Computed values

When Tl3BS3 (space group #11) (temperature: 300) is calculated with Boltzmann equation in PBEsol, the mean width of the phonons, as a share of their frequency, at 300 K by the Boltzmann equation in PBEsol is 16.30 %. When Ta2VC3 (space group #12) is calculated with r2SCAN meta-GGA, the magnetic moment is 0.00 μB per atom. We ran r2SCAN+U on VSiO3 (space group C2/c) and found that its calculated band gap is 2.54 eV. We ran r2SCAN meta-GGA on Tb2SeS (space group R3m) and found that its density is 7.80 g/cm³, its energy above competing phases is -4 meV/atom and its states at Fermi level is 0.13 per eV per atom. When Ho3Zr2Sn3 (space group #193) is calculated with r2SCAN, with independent particles, the film's extinction coefficient k at 365 nm is 2.28 and the film's refractive index n at 365 nm is 2.41. When a MgBeTe2(1 1 0) slab (space group #122) is calculated with r2SCAN+rVV10, the surface energy is 0.49 J/m². When Ho3Pd4Ge4 (space group #71) is calculated with r2SCAN meta-GGA (remark: 4f levels left out), the calculated band gap is 0.00 eV. We ran r2SCAN meta-GGA on MgCdSi2P4 (space group #82) and found that its electronic permittivity by r2SCAN is 8.64. We ran HSE06 hybrid DFT on MnV2O5 (space group #63) (temperature: 300) (remark: without scattering by spins) and found that its lattice thermal conductivity in its best direction at 300 K by the Boltzmann equation in HSE06 is 5.98 W/(m K), its mean lattice thermal conductivity with one isotope of each element at 300 K by the Boltzmann equation in HSE06 is 4.88 W/(m K), its lattice thermal conductivity along a at 300 K by the Boltzmann equation in HSE06 is 5.98 W/(m K), its lattice thermal conductivity along b at 300 K by the Boltzmann equation in HSE06 is 3.45 W/(m K) and its lattice thermal conductivity along c at 300 K by the Boltzmann equation in HSE06 is 5.19 W/(m K). We ran r2SCAN meta-GGA on NaLa2TaO6 (space group P21/c) and found that its shear modulus is 56 GPa and its Young's modulus is 143 GPa. We ran r2SCAN+rVV10 on Li2YSi2 (space group #139) and found that its magnetic moment is 0.00 μB per atom. We ran r2SCAN+rVV10 on the (110) surface of Na3HgBi (space group P21/m) and found that its work function is 2.52 eV. When K2Sb3Te6 (space group #12) is calculated with r2SCAN+rVV10, the volume is 36.9 Å³ per atom. When ordered Hf0.25Zr0.75N (space group #166) is calculated with G0W0@r2SCAN, the lifetime of electrons at 2 eV by G0W0 is 7.2 fs, the inelastic mean free path of electrons at 2 eV by G0W0 is 6.7 nm, the inelastic mean free path of electrons at 5 eV by G0W0 is 1.05 nm, the lifetime of holes at 2 eV by G0W0 is 6.4 fs and the inelastic mean free path of holes at 2 eV by G0W0 is 5.7 nm. As measured, In2Si2O7 (C2/m) has a density of 5112 kg/m³. When In2Si2O7 (space group #12) is calculated with r2SCAN+rVV10, the density is 5.05 g/cm³, the energy above competing phases is -27 meV/atom and the cohesive energy is 5.73 eV/atom. We ran rev-vdW-DF2 on Sc2SBr2 (space group #166) and found that its formation energy is -1.85 eV per atom. When ordered Hf0.25Zr0.75C (space group #166) is calculated with r2SCAN meta-GGA, the bulk modulus is 234 GPa. When Ti5O (space group #15) is calculated with r2SCAN meta-GGA, the phonon-limited resistivity at 300 K along the best direction in r2SCAN, with any correction for spin-orbit coupling is 69.77 μΩ cm. We ran first-order quasi-harmonic phonons in HSE06 (with r2SCAN's k-mesh correction) on Mg2Si2As3P (space group C2) and found that its volume at 300 K with vibrations by HSE06 is 22.86 Å³ per atom, its share of the positive part of the expansion at 300 K that modes with a negative Grüneisen parameter cancel, by HSE06 is 28 %, its thermal expansion along a at 300 K by HSE06 is -2.3 10⁻⁶/K, its thermal expansion along b at 300 K by HSE06 is 9.1 10⁻⁶/K, its thermal expansion along c at 300 K by HSE06 is 8.5 10⁻⁶/K and its lowest thermal expansion in any direction at 300 K by HSE06 is -5.1 10⁻⁶/K. We ran r2SCAN meta-GGA on a Fe3InGe2(30-31) slab (space group #191) and found that its work function is 4.35 eV. In the lab, W3P (I-4) shows a band gap of 0 eV (a metal, no gap). When W3P (space group #121) is calculated with r2SCAN meta-GGA, the calculated band gap is 0.00 eV. Measurements on CsYHgSe3 (Cmcm) find a density of 5.954 g/cm³ (orthorhombic, calculated from X-ray cell). When CsYHgSe3 (space group #63) is calculated with r2SCAN+rVV10, the density is 5.90 g/cm³, the energy above competing phases is -12 meV/atom and the cohesive energy is 3.78 eV/atom. We ran r2SCAN meta-GGA on Pt5Ge (space group #12) and found that its bulk modulus is 232 GPa. When CaTiAs2 (space group #166) is calculated with linear response in r2SCAN, the electron-phonon coupling λ is 0.23.